DFT results

hydroxylated (001) surface of monoclinic HfO2 with 7.6 bridging OH groups per nm², band of the O-H stretch of OH bonded to two Hf (one mode per cell) at the reacting site before the step O-H* + (O)2HfCl2* → (O)3HfCl* + HCl (earlier: HfCl4 binds at O-H and loses Cl as HCl, then the grafted group loses Cl as HCl to another O-H; one surface proton had also moved), 1.1 nm² cell
functional: GGA-PBEsol
remark: not checked against measurements
surface-normal component of the infrared intensity per cell: 6.5 km/mol